Relaxed structures from a DFT study of Ti(NMe2)4 adsorbed on bare rutile TiO2(110)

They can include metastable forms and reference structures, such as a clean host or a free molecule. Learned potentials proposed many of the starting structures, and made any amorphous part.

A slab (C8H36N4O78Ti37), relaxed in r2SCAN+rVV10 with the first 54 atoms held:
163
Lattice="10.9719 0 0 3.3121 10.4601 0 0 0 34" pbc="T T F"
H 0.693 0.504 5
H 3.074 2.247 5
H 5.455 3.991 5
H 7.835 5.734 5
H 10.216 7.477 5
H 12.597 9.221 5
H 6.201 1.511 5.433
O 2.484 1.582 5.391
O 4.865 3.325 5.391
H 8.581 3.255 5.433
H 10.962 4.998 5.433
O 7.245 5.068 5.391
H 2.371 6.741 5.433
O 9.626 6.812 5.391
H 4.751 8.485 5.433
O 12.007 8.555 5.391
H 7.132 10.228 5.433
O 3.415 10.299 5.391
O 6.676 0.872 6.001
O 9.057 2.615 6.001
O 11.438 4.358 6.001
O 2.846 6.102 6.001
O 5.227 7.845 6.001
O 7.608 9.588 6.001
Ti 0 0 7.27
Ti 5.486 0 7.27
O 9.032 0.152 7.27
O 4.321 1.591 7.27
Ti 2.381 1.743 7.27
Ti 7.867 1.743 7.27
O 11.413 1.895 7.27
O 6.701 3.335 7.27
Ti 4.761 3.487 7.27
Ti 10.247 3.487 7.27
O 2.821 3.639 7.27
O 9.082 5.078 7.27
Ti 1.656 5.23 7.27
Ti 7.142 5.23 7.27
O 5.202 5.382 7.27
O 11.463 6.821 7.27
Ti 4.037 6.973 7.27
Ti 9.523 6.973 7.27
O 7.583 7.125 7.27
O 2.871 8.565 7.27
Ti 6.417 8.717 7.27
Ti 11.903 8.717 7.27
O 9.963 8.869 7.27
O 5.252 10.308 7.27
O 6.676 0.872 8.538
O 9.057 2.615 8.538
O 11.438 4.358 8.538
O 2.846 6.102 8.538
O 5.227 7.845 8.538
O 7.608 9.588 8.538
O 2.405 1.73 9.295
O 4.801 3.483 9.302
O 7.163 5.22 9.317
O 9.53 6.943 9.301
O 11.927 8.702 9.294
O 3.336 10.445 9.304
Ti 3.643 2.617 10.413
Ti 10.701 7.801 10.409
O 8.647 0.689 10.534
Ti 1.228 0.858 10.46
O 11.027 2.43 10.542
O 2.434 4.184 10.532
O 9.573 9.415 10.532
Ti 13.119 9.554 10.46
O 4.746 1.029 10.559
O 7.128 2.758 10.565
Ti 11.464 4.34 10.646
Ti 6.04 4.383 10.575
O 9.516 4.508 10.578
O 4.803 5.931 10.555
Ti 8.306 6.026 10.57
O 11.88 6.254 10.563
O 7.186 7.677 10.551
O 3.287 8 10.559
O 5.673 9.747 10.557
Ti 6.7 0.856 10.652
Ti 9.081 2.583 10.677
Ti 2.87 6.075 10.663
Ti 5.253 7.825 10.67
Ti 7.632 9.561 10.651
O 2.4 1.737 11.834
O 4.758 3.484 11.839
O 9.533 7.014 11.824
O 11.917 8.719 11.838
O 3.331 10.442 11.838
O 7.164 5.205 11.855
O 6.721 0.858 12.522
O 9.078 2.555 12.532
O 11.484 4.315 12.518
O 2.865 6.07 12.532
O 5.241 7.836 12.528
O 7.63 9.565 12.521
Ti 2.41 1.731 13.614
Ti 4.759 3.523 13.624
Ti 9.509 7.004 13.606
Ti 11.922 8.697 13.618
Ti 3.352 10.415 13.624
O 9.134 5.096 13.78
O 4.305 1.617 13.947
O 11.444 1.839 13.925
Ti 10.326 3.459 13.926
O 11.448 6.852 13.949
O 2.86 8.58 13.945
O 9.1 0.106 14.012
Ti 7.876 1.677 13.977
O 6.642 3.3 13.988
O 2.858 3.581 13.99
Ti 1.677 5.245 13.992
O 5.263 5.323 13.977
Ti 4.076 6.936 13.985
O 7.634 7.052 13.975
Ti 6.439 8.682 13.986
O 10.015 8.825 13.953
O 5.244 10.34 13.97
Ti 8.775 10.451 13.962
Ti 7.282 5.103 14.082
O 6.693 0.826 15.031
O 9.013 2.722 15.111
O 11.425 4.355 15.05
O 2.87 6.086 15.073
O 5.236 7.845 15.065
O 7.628 9.561 15.065
H 9.692 5.794 15.909
N 7.697 5.113 16.133
H 10.579 1.239 16.349
H 8.497 7.096 16.278
H 5.6 4.937 16.391
H 1.09 2.201 16.473
C 8.79 6.054 16.471
H 6.212 6.564 16.652
C 6.433 5.505 16.808
C 11.189 1.832 17.033
H 10.849 10.098 17.028
H 5.629 1.187 17.145
Ti 8.592 3.258 17.179
N 7.643 1.672 17.512
H 5.926 2.891 17.513
H 9.078 5.996 17.52
H 9.13 0.2 17.578
N 10.429 2.926 17.591
C 8.056 0.31 17.724
H 0.588 1.171 17.831
C 6.23 1.869 17.757
H 12.082 4.199 17.829
H 6.469 5.289 17.874
C 11.28 3.744 18.429
H 11.13 10.439 18.746
H 5.99 1.7 18.817
H 10.708 4.541 18.901
H 7.906 6.175 18.933
N 8.234 4.065 18.97
H 11.757 3.145 19.218
C 8.164 5.365 19.609
H 8.45 2.08 19.691
C 8.381 3.1 20.058
H 9.115 5.633 20.1
H 7.402 5.36 20.403
H 9.294 3.306 20.639
H 7.537 3.167 20.76

A slab (C8H36N4O78Ti37), relaxed in r2SCAN+rVV10 with the first 54 atoms held:
163
Lattice="10.9719 0 0 3.3121 10.4601 0 0 0 34" pbc="T T F"
H 0.693 0.504 5
H 3.074 2.247 5
H 5.455 3.991 5
H 7.835 5.734 5
H 10.216 7.477 5
H 12.597 9.221 5
H 6.201 1.511 5.433
O 2.484 1.582 5.391
O 4.865 3.325 5.391
H 8.581 3.255 5.433
H 10.962 4.998 5.433
O 7.245 5.068 5.391
H 2.371 6.741 5.433
O 9.626 6.812 5.391
H 4.751 8.485 5.433
O 12.007 8.555 5.391
H 7.132 10.228 5.433
O 3.415 10.299 5.391
O 6.676 0.872 6.001
O 9.057 2.615 6.001
O 11.438 4.358 6.001
O 2.846 6.102 6.001
O 5.227 7.845 6.001
O 7.608 9.588 6.001
Ti 0 0 7.27
Ti 5.486 0 7.27
O 9.032 0.152 7.27
O 4.321 1.591 7.27
Ti 2.381 1.743 7.27
Ti 7.867 1.743 7.27
O 11.413 1.895 7.27
O 6.701 3.335 7.27
Ti 4.761 3.487 7.27
Ti 10.247 3.487 7.27
O 2.821 3.639 7.27
O 9.082 5.078 7.27
Ti 1.656 5.23 7.27
Ti 7.142 5.23 7.27
O 5.202 5.382 7.27
O 11.463 6.821 7.27
Ti 4.037 6.973 7.27
Ti 9.523 6.973 7.27
O 7.583 7.125 7.27
O 2.871 8.565 7.27
Ti 6.417 8.717 7.27
Ti 11.903 8.717 7.27
O 9.963 8.869 7.27
O 5.252 10.308 7.27
O 6.676 0.872 8.538
O 9.057 2.615 8.538
O 11.438 4.358 8.538
O 2.846 6.102 8.538
O 5.227 7.845 8.538
O 7.608 9.588 8.538
O 2.384 1.709 9.311
O 4.781 3.465 9.295
O 7.167 5.212 9.303
O 9.55 6.956 9.294
O 11.95 8.713 9.306
O 3.337 10.446 9.329
Ti 3.554 2.575 10.418
Ti 10.77 7.859 10.412
O 8.636 0.696 10.548
O 2.429 4.176 10.533
Ti 5.965 4.336 10.455
O 4.816 5.914 10.53
Ti 8.363 6.095 10.458
O 7.202 7.66 10.527
O 9.579 9.412 10.529
Ti 1.16 0.815 10.58
O 4.739 1.023 10.563
O 11.024 2.445 10.55
O 7.12 2.771 10.56
O 9.504 4.517 10.562
O 11.887 6.258 10.563
O 3.296 7.989 10.579
Ti 13.172 9.616 10.568
O 5.682 9.736 10.578
Ti 6.696 0.855 10.661
Ti 9.078 2.6 10.663
Ti 11.459 4.34 10.667
Ti 2.861 6.087 10.664
Ti 5.25 7.822 10.654
Ti 7.628 9.575 10.664
O 4.772 3.481 11.829
O 7.157 5.223 11.838
O 9.537 6.973 11.834
O 11.893 8.715 11.835
O 2.393 1.758 11.852
O 3.327 10.452 11.887
O 6.7 0.844 12.523
O 9.088 2.587 12.515
O 11.467 4.333 12.531
O 2.879 6.05 12.522
O 5.284 7.786 12.507
O 7.65 9.546 12.52
Ti 2.383 1.746 13.639
Ti 4.782 3.457 13.608
Ti 7.181 5.19 13.622
Ti 9.553 6.961 13.614
Ti 11.918 8.718 13.616
O 4.314 1.611 13.944
O 6.692 3.348 13.933
O 9.087 5.101 13.936
Ti 4.083 6.91 13.949
O 2.86 8.543 13.871
O 5.291 10.328 13.926
O 9.077 0.082 13.995
Ti 7.887 1.717 13.969
O 11.468 1.825 14.028
Ti 10.272 3.474 13.971
O 2.88 3.588 13.97
Ti 1.673 5.219 14.008
O 5.269 5.314 13.981
O 11.458 6.845 13.959
O 7.639 7.051 13.991
Ti 6.464 8.667 13.962
O 10.015 8.809 13.976
Ti 3.383 10.37 14.025
Ti 8.821 10.447 13.992
O 9.036 2.652 15.033
O 5.218 7.853 15.029
O 6.7 0.858 15.071
O 11.462 4.328 15.077
O 2.878 6.094 15.07
O 7.628 9.564 15.056
H 2.951 0.612 16.081
H 2.724 8.114 16.21
N 3.24 10.185 16.211
H 2.468 2.349 16.258
H 12.303 9.239 16.318
H 10.814 1.838 16.444
C 13.348 9.058 16.62
H 9.262 1.011 16.685
C 10.341 0.943 16.835
C 2.93 1.476 16.754
H 3.983 1.729 16.944
H 5.699 6.669 17.148
H 7.747 8.044 17.179
H 13.301 8.961 17.72
H 7.677 9.675 17.85
H 10.492 0.951 17.934
H 4.231 7.292 17.885
N 5.858 8.641 17.873
Ti 4.565 10.005 17.88
N 2.227 1.147 17.975
C 5.322 7.297 17.964
C 7.297 8.661 17.966
H 1.765 3.121 18.531
C 2.238 2.218 18.942
H 5.591 6.832 18.923
H 7.63 8.264 18.938
H 3.266 2.486 19.221
H 9.471 0.027 19.383
N 3.81 9.838 19.649
H 1.699 1.916 19.84
C 13.46 10.138 20.162
H 5.636 9.075 20.369
H 13.007 9.248 20.622
C 4.633 9.305 20.723
H 10.188 0.455 20.939
H 4.191 8.392 21.148
H 4.719 10.032 21.543

A slab (C8H36N4O78Ti37), relaxed in r2SCAN+rVV10 with the first 54 atoms held:
163
Lattice="10.9719 0 0 3.3121 10.4601 0 0 0 34" pbc="T T F"
H 0.693 0.504 5
H 3.074 2.247 5
H 5.455 3.991 5
H 7.835 5.734 5
H 10.216 7.477 5
H 12.597 9.221 5
H 6.201 1.511 5.433
O 2.484 1.582 5.391
O 4.865 3.325 5.391
H 8.581 3.255 5.433
H 10.962 4.998 5.433
O 7.245 5.068 5.391
H 2.371 6.741 5.433
O 9.626 6.812 5.391
H 4.751 8.485 5.433
O 12.007 8.555 5.391
H 7.132 10.228 5.433
O 3.415 10.299 5.391
O 6.676 0.872 6.001
O 9.057 2.615 6.001
O 11.438 4.358 6.001
O 2.846 6.102 6.001
O 5.227 7.845 6.001
O 7.608 9.588 6.001
Ti 0 0 7.27
Ti 5.486 0 7.27
O 9.032 0.152 7.27
O 4.321 1.591 7.27
Ti 2.381 1.743 7.27
Ti 7.867 1.743 7.27
O 11.413 1.895 7.27
O 6.701 3.335 7.27
Ti 4.761 3.487 7.27
Ti 10.247 3.487 7.27
O 2.821 3.639 7.27
O 9.082 5.078 7.27
Ti 1.656 5.23 7.27
Ti 7.142 5.23 7.27
O 5.202 5.382 7.27
O 11.463 6.821 7.27
Ti 4.037 6.973 7.27
Ti 9.523 6.973 7.27
O 7.583 7.125 7.27
O 2.871 8.565 7.27
Ti 6.417 8.717 7.27
Ti 11.903 8.717 7.27
O 9.963 8.869 7.27
O 5.252 10.308 7.27
O 6.676 0.872 8.538
O 9.057 2.615 8.538
O 11.438 4.358 8.538
O 2.846 6.102 8.538
O 5.227 7.845 8.538
O 7.608 9.588 8.538
O 2.399 1.732 9.304
O 4.779 3.476 9.292
O 7.175 5.234 9.295
O 9.54 6.965 9.31
O 11.906 8.699 9.296
O 3.332 10.451 9.293
Ti 6.024 4.363 10.405
Ti 13.087 9.53 10.408
O 8.64 0.702 10.544
Ti 1.214 0.837 10.463
O 11.023 2.439 10.547
Ti 3.61 2.597 10.462
O 7.13 2.773 10.544
O 2.431 4.181 10.549
O 4.805 5.927 10.546
O 3.287 7.994 10.546
O 4.74 1.035 10.555
Ti 9.083 2.595 10.622
O 9.507 4.503 10.56
Ti 2.861 6.081 10.64
Ti 8.425 6.129 10.578
O 11.893 6.249 10.559
O 7.178 7.678 10.561
Ti 10.673 7.781 10.576
O 9.571 9.43 10.56
O 5.667 9.748 10.557
Ti 6.705 0.853 10.665
Ti 11.459 4.341 10.682
Ti 5.25 7.814 10.658
Ti 7.629 9.573 10.665
O 2.393 1.742 11.838
O 4.781 3.481 11.826
O 7.149 5.202 11.821
O 9.543 6.964 11.838
O 11.938 8.71 11.826
O 3.318 10.454 11.826
O 6.702 0.882 12.533
O 9.087 2.615 12.527
O 11.455 4.351 12.547
O 2.836 6.078 12.535
O 5.216 7.83 12.524
O 7.618 9.595 12.523
Ti 2.388 1.745 13.63
Ti 4.79 3.48 13.606
Ti 7.163 5.237 13.609
Ti 11.914 8.7 13.614
Ti 3.32 10.451 13.607
O 4.31 1.626 13.948
O 11.456 1.854 13.947
Ti 10.197 3.452 13.908
O 7.561 7.064 13.89
O 10.037 8.866 13.923
O 5.232 10.331 13.923
O 9.075 0.105 13.963
Ti 7.853 1.713 13.996
O 6.684 3.357 13.965
O 2.861 3.598 13.953
O 9.047 5.081 13.979
Ti 1.715 5.267 13.955
O 5.245 5.333 13.952
O 11.504 6.872 14.013
Ti 4.079 6.985 13.986
O 2.868 8.599 13.966
Ti 6.432 8.71 13.968
Ti 8.802 10.454 13.978
Ti 9.527 6.987 14.167
O 6.682 0.863 15.082
O 9.097 2.596 15.06
O 2.887 6.065 15.061
O 5.242 7.848 15.075
O 7.62 9.571 15.06
O 11.439 4.327 15.162
H 2.457 0.934 15.966
N 9.344 7.128 16.048
H 2.944 2.642 16.255
H 8.043 5.49 16.275
H 10.809 8.598 16.43
C 2.484 1.755 16.702
C 8.235 6.472 16.717
H 7.32 7.078 16.66
C 9.871 8.223 16.843
H 9.162 9.058 16.876
H 0.408 0.108 16.96
Ti 11.577 3.856 17.064
H 2.282 6.872 17.119
N 1.166 2.056 17.214
H 8.829 2.742 17.154
H 11.565 6.379 17.223
H 3.164 1.4 17.49
H 4.035 5.173 17.598
C 0.501 0.886 17.734
C 12.541 6.296 17.718
N 1.965 4.905 17.812
H 8.478 6.303 17.771
H 10.061 7.888 17.87
H 10.475 1.136 18.091
C 8.861 3.273 18.105
H 7.987 3.939 18.147
N 10.095 4.021 18.255
C 3.31 4.719 18.289
H 3.538 3.658 18.394
H 1.067 0.441 18.564
H 12.449 6.757 18.713
H 8.747 2.545 18.922
H 3.445 5.193 19.27
C 10.119 4.712 19.528
H 9.267 5.402 19.627
H 11.04 5.277 19.653
H 10.044 3.996 20.359

A slab (C8H36N4O78Ti37), relaxed in r2SCAN+rVV10 with the first 54 atoms held:
163
Lattice="10.9719 0 0 3.3121 10.4601 0 0 0 34" pbc="T T F"
H 0.693 0.504 5
H 3.074 2.247 5
H 5.455 3.991 5
H 7.835 5.734 5
H 10.216 7.477 5
H 12.597 9.221 5
H 6.201 1.511 5.433
O 2.484 1.582 5.391
O 4.865 3.325 5.391
H 8.581 3.255 5.433
H 10.962 4.998 5.433
O 7.245 5.068 5.391
H 2.371 6.741 5.433
O 9.626 6.812 5.391
H 4.751 8.485 5.433
O 12.007 8.555 5.391
H 7.132 10.228 5.433
O 3.415 10.299 5.391
O 6.676 0.872 6.001
O 9.057 2.615 6.001
O 11.438 4.358 6.001
O 2.846 6.102 6.001
O 5.227 7.845 6.001
O 7.608 9.588 6.001
Ti 0 0 7.27
Ti 5.486 0 7.27
O 9.032 0.152 7.27
O 4.321 1.591 7.27
Ti 2.381 1.743 7.27
Ti 7.867 1.743 7.27
O 11.413 1.895 7.27
O 6.701 3.335 7.27
Ti 4.761 3.487 7.27
Ti 10.247 3.487 7.27
O 2.821 3.639 7.27
O 9.082 5.078 7.27
Ti 1.656 5.23 7.27
Ti 7.142 5.23 7.27
O 5.202 5.382 7.27
O 11.463 6.821 7.27
Ti 4.037 6.973 7.27
Ti 9.523 6.973 7.27
O 7.583 7.125 7.27
O 2.871 8.565 7.27
Ti 6.417 8.717 7.27
Ti 11.903 8.717 7.27
O 9.963 8.869 7.27
O 5.252 10.308 7.27
O 6.676 0.872 8.538
O 9.057 2.615 8.538
O 11.438 4.358 8.538
O 2.846 6.102 8.538
O 5.227 7.845 8.538
O 7.608 9.588 8.538
O 2.383 1.727 9.297
O 4.781 3.478 9.293
O 7.161 5.22 9.304
O 9.54 6.963 9.292
O 11.936 8.722 9.295
O 3.329 10.454 9.311
Ti 3.551 2.575 10.409
Ti 10.772 7.868 10.405
O 4.735 1.022 10.547
O 2.43 4.189 10.545
Ti 5.964 4.34 10.464
O 4.812 5.926 10.548
Ti 8.365 6.093 10.461
O 11.891 6.261 10.545
O 7.193 7.669 10.549
O 9.567 9.415 10.546
O 8.627 0.705 10.562
Ti 1.146 0.814 10.576
O 11.02 2.458 10.561
O 7.116 2.776 10.557
O 9.502 4.523 10.556
Ti 2.857 6.099 10.622
O 3.297 7.991 10.56
Ti 7.617 9.58 10.639
Ti 13.178 9.629 10.578
O 5.682 9.737 10.558
Ti 6.69 0.86 10.658
Ti 9.073 2.605 10.665
Ti 11.459 4.346 10.664
Ti 5.247 7.831 10.683
O 2.416 1.737 11.827
O 4.769 3.48 11.828
O 7.155 5.229 11.838
O 9.543 6.969 11.825
O 11.912 8.688 11.821
O 3.332 10.454 11.838
O 6.664 0.861 12.524
O 9.067 2.623 12.524
O 11.464 4.371 12.534
O 2.876 6.105 12.528
O 5.244 7.84 12.547
O 7.596 9.568 12.534
Ti 2.393 1.727 13.615
Ti 4.771 3.478 13.609
Ti 7.15 5.234 13.631
Ti 9.553 6.968 13.604
Ti 11.926 8.725 13.609
O 9.009 0.092 13.89
O 11.488 1.894 13.926
O 6.682 3.361 13.928
O 9.073 5.114 13.945
O 5.246 5.343 13.948
Ti 3.988 6.94 13.91
Ti 5.531 0.013 13.986
O 4.317 1.627 13.968
Ti 7.882 1.74 13.97
Ti 10.253 3.483 13.978
O 2.865 3.593 13.964
Ti 12.616 5.201 13.996
O 11.446 6.845 13.966
O 7.623 7.087 13.95
O 2.839 8.571 13.98
Ti 6.477 8.757 13.953
O 10.008 8.822 13.951
O 5.294 10.361 14.015
Ti 10.975 0.016 14.17
O 6.693 0.875 15.076
O 9.07 2.601 15.061
O 11.444 4.352 15.082
O 2.886 6.085 15.06
O 7.65 9.553 15.06
O 5.232 7.815 15.162
H 7.281 4.456 15.964
N 10.786 0.152 16.051
H 7.753 6.17 16.25
H 12.826 8.951 16.272
H 1.248 1.651 16.437
H 8.762 0.066 16.657
C 7.305 5.279 16.7
C 12.999 9.936 16.715
C 11.292 1.253 16.851
H 10.565 2.073 16.89
H 5.264 3.602 16.993
Ti 5.395 7.355 17.064
H 7.007 10.401 17.095
N 5.989 5.566 17.221
H 2.664 6.199 17.162
H 5.33 9.872 17.212
H 7.993 4.928 17.483
H 8.799 8.747 17.575
C 6.311 9.814 17.702
C 5.347 4.39 17.758
N 6.737 8.432 17.802
H 13.241 9.769 17.77
H 0.52 0.917 17.875
H 4.347 4.626 18.117
C 2.69 6.731 18.112
H 12.779 7.387 18.153
N 3.914 7.496 18.261
C 8.089 8.278 18.271
H 8.342 7.223 18.377
H 5.925 3.964 18.59
H 6.214 10.279 18.694
H 2.585 6.004 18.931
H 8.22 8.757 19.251
C 3.93 8.191 19.531
H 3.073 8.875 19.625
H 4.847 8.763 19.656
H 3.859 7.478 20.364

A slab (C8H36N4O78Ti37), relaxed in r2SCAN+rVV10 with the first 54 atoms held:
163
Lattice="10.9719 0 0 3.3121 10.4601 0 0 0 34" pbc="T T F"
H 0.693 0.504 5
H 3.074 2.247 5
H 5.455 3.991 5
H 7.835 5.734 5
H 10.216 7.477 5
H 12.597 9.221 5
H 6.201 1.511 5.433
O 2.484 1.582 5.391
O 4.865 3.325 5.391
H 8.581 3.255 5.433
H 10.962 4.998 5.433
O 7.245 5.068 5.391
H 2.371 6.741 5.433
O 9.626 6.812 5.391
H 4.751 8.485 5.433
O 12.007 8.555 5.391
H 7.132 10.228 5.433
O 3.415 10.299 5.391
O 6.676 0.872 6.001
O 9.057 2.615 6.001
O 11.438 4.358 6.001
O 2.846 6.102 6.001
O 5.227 7.845 6.001
O 7.608 9.588 6.001
Ti 0 0 7.27
Ti 5.486 0 7.27
O 9.032 0.152 7.27
O 4.321 1.591 7.27
Ti 2.381 1.743 7.27
Ti 7.867 1.743 7.27
O 11.413 1.895 7.27
O 6.701 3.335 7.27
Ti 4.761 3.487 7.27
Ti 10.247 3.487 7.27
O 2.821 3.639 7.27
O 9.082 5.078 7.27
Ti 1.656 5.23 7.27
Ti 7.142 5.23 7.27
O 5.202 5.382 7.27
O 11.463 6.821 7.27
Ti 4.037 6.973 7.27
Ti 9.523 6.973 7.27
O 7.583 7.125 7.27
O 2.871 8.565 7.27
Ti 6.417 8.717 7.27
Ti 11.903 8.717 7.27
O 9.963 8.869 7.27
O 5.252 10.308 7.27
O 6.676 0.872 8.538
O 9.057 2.615 8.538
O 11.438 4.358 8.538
O 2.846 6.102 8.538
O 5.227 7.845 8.538
O 7.608 9.588 8.538
O 0.014 0 9.301
O 2.381 1.732 9.284
O 4.797 3.501 9.293
O 7.163 5.226 9.32
O 9.521 6.953 9.302
O 11.925 8.721 9.288
Ti 3.571 2.619 10.361
Ti 10.739 7.835 10.376
O 4.738 1.021 10.52
O 2.433 4.197 10.549
Ti 6.018 4.381 10.547
O 11.887 6.259 10.543
O 7.184 7.683 10.549
O 3.297 7.996 10.53
O 9.563 9.42 10.541
O 5.68 9.745 10.54
O 8.619 0.703 10.566
Ti 1.141 0.831 10.568
O 11.015 2.459 10.562
O 7.116 2.765 10.561
O 9.507 4.516 10.564
O 4.806 5.939 10.554
Ti 8.304 6.078 10.576
Ti 5.218 7.838 10.551
Ti 7.63 9.597 10.558
Ti 13.15 9.642 10.561
Ti 6.68 0.866 10.681
Ti 9.065 2.62 10.658
Ti 11.446 4.357 10.653
Ti 2.854 6.101 10.674
O 2.423 1.753 11.806
O 4.779 3.44 11.825
O 11.923 8.68 11.812
O 3.32 10.458 11.826
O 7.156 5.227 11.87
O 9.549 6.974 11.852
O 9.039 2.619 12.526
O 11.457 4.385 12.528
O 2.863 6.128 12.543
O 5.192 7.867 12.488
O 7.627 9.616 12.499
O 6.637 0.862 12.552
Ti 2.379 1.782 13.58
Ti 4.783 3.455 13.597
Ti 9.548 6.991 13.641
Ti 11.944 8.693 13.588
Ti 6.329 8.842 13.623
O 5.197 5.329 13.845
O 8.999 0.08 13.913
O 11.487 1.916 13.878
Ti 10.26 3.491 13.944
O 2.878 3.613 13.941
O 7.64 7.146 13.937
O 10.018 8.848 13.922
O 5.264 10.373 13.916
O 4.29 1.602 13.988
Ti 7.887 1.728 13.979
O 6.673 3.351 14.005
O 9.07 5.125 13.998
Ti 1.663 5.226 13.995
Ti 7.125 5.224 13.955
O 11.457 6.854 13.974
Ti 4.037 6.964 13.978
O 2.855 8.577 13.991
Ti 8.818 10.456 14.018
Ti 10.938 0.042 14.116
O 9.111 2.554 15.041
O 5.433 7.773 15.023
O 6.667 0.856 15.09
O 11.457 4.338 15.063
O 2.883 6.112 15.078
O 7.568 9.424 15.066
N 10.928 0.179 16.001
N 6.932 5.471 16.043
Ti 7.286 7.661 16.05
H 1.817 1.11 16.293
H 4.837 5.834 16.296
H 10.3 5.783 16.262
H 5.333 4.134 16.425
H 8.867 4.639 16.371
H 12.761 9.198 16.364
C 5.622 5.175 16.644
N 9.129 7.523 16.623
H 10.194 9.359 16.605
C 0.805 1.114 16.712
H 11.383 2.137 16.664
H 11.21 7.218 16.686
H 9.003 0.389 16.85
C 7.885 4.656 16.82
C 13.143 10.128 16.794
H 7.531 3.62 16.86
C 10.277 6.673 16.881
H 4.595 8.667 16.953
C 9.426 8.847 17.193
H 8.553 9.499 17.224
H 5.691 5.264 17.733
N 6.423 7.977 17.727
H 0.896 0.824 17.764
H 7.959 5.037 17.846
H 13.477 9.9 17.814
H 10.298 6.363 17.937
C 5.032 8.349 17.897
H 9.79 8.726 18.221
H 4.442 7.509 18.292
H 4.95 9.171 18.623
H 8.045 7.338 18.909
C 7.023 7.695 19.017
H 6.447 6.925 19.551
H 7.027 8.59 19.655
